formula & symmetry & system & theory & remark & result & measured \\
\hline
NiIrGeSi & Pmc2_1 & -1% uniaxial strain parallel to [010] & BLYP & - & density of states within about 0.2 eV of the Fermi energy 0.336 states/eV per atom & - \\
ordered CeCl1.5Br1.5 & Pm & -2.4% uniaxial strain parallel to [010] & DFT-PBE & - & density of states within about 0.2 eV of the Fermi energy 1.475 states/eV per atom; spin polarization P close to the Fermi level 100 %; maximum local spin moment 0.986 Bohr magnetons; strain-induced change in total energy 0.973 meV atom⁻¹; uniaxial normal stress (compression negative) -0.631 GPa & - \\
Ag5AuSn2 & Pmm2 & on the lattice of Ag5CuSn2 & DFT-r2SCAN & - & density of states within about 0.2 eV of the Fermi energy 0.274 states/eV per atom & - \\
NbRuCa2O6 & I4/m & same cell size and shape as Sr2RuNbO6 & DFT (LDA) & - & density of states within about 0.2 eV of the Fermi energy 0.422 states/eV per atom; spin polarization P close to the Fermi level -78.78 %; maximum local spin moment 0.777 Bohr magnetons & - \\
In6ZrBa & P4/mmm & +2% uniaxial strain parallel to [001] & DFT (LDA) & - & density of states within about 0.2 eV of the Fermi energy 0.473 states/eV per atom & - \\
BiFeO3 & R3c & +1% biaxial strain in the (10-10) plane & DFT (LDA) & - & density of states within about 0.2 eV of the Fermi energy 0.661 states/eV per atom; spin polarization P close to the Fermi level -66.00 %; maximum local spin moment 2.178 Bohr magnetons; strain-induced change in total energy 1.219 meV atom⁻¹; mean in-plane stress σ∥ (positive = tensile) 1.794 GPa & unstrained BiFeO3 (perovskite, R3c): ordered moment = 3.7 μB (for Fe, neutron diffraction) \\
Sn3Cu & P6_3/mmc & - & DFT-PBE & - & density of states within about 0.2 eV of the Fermi energy 0.574 states/eV per atom & - \\
CuAsF4 & Cmmm & at 12 gigapascals & DFT-PBEsol & - & density of states within about 0.2 eV of the Fermi energy 0.474 states/eV per atom; spin polarization P close to the Fermi level -66.43 %; maximum local spin moment 0.205 Bohr magnetons & - \\
Pd3Al & Pm-3m & on the lattice of Ni3Al & DFT-r2SCAN & - & density of states within about 0.2 eV of the Fermi energy 0.563 states/eV per atom; Fermi-surface average of vF 4.733 10⁵ m/s & - \\
Pd5La & P6/mmm & - & vdW-DF-cx & - & density of states within about 0.2 eV of the Fermi energy 0.830 states/eV per atom & - \\
Cu3PSb & P-6m2 & at 10 GPa & DFT-r2SCAN & doubtful: the k-mesh, or the interpolation on it, may be too coarse & density of states within about 0.2 eV of the Fermi energy 0.604 states/eV per atom & - \\
tin antimonide (SnSb) & Pm-3m & same cell size and shape as BiSb & DFT-PBE & - & density of states within about 0.2 eV of the Fermi energy 0.642 states/eV per atom; Fermi-surface average of vF 11.76 10⁵ m/s & - \\
AlWN2 & P3m1 & - & DFT-PBE & - & density of states within about 0.2 eV of the Fermi energy 0.677 states/eV per atom; Fermi-surface average of vF 2.429 10⁵ m/s & - \\
InBSb2 & P-4m2 & +3% uniaxial strain parallel to [001] & DFT-PBE & doubtful & density of states within about 0.2 eV of the Fermi energy 0.132 states/eV per atom & - \\
PtPdFe6 & P4/mmm & - & DFT-r2SCAN & - & density of states within about 0.2 eV of the Fermi energy 0.860 states/eV per atom; spin polarization P close to the Fermi level -76.07 %; maximum local spin moment 3.160 Bohr magnetons & - \\
Ti5VC4 & P-3m1 & - & PBE+SOC & - & density of states within about 0.2 eV of the Fermi energy 0.426 states/eV per atom & - \\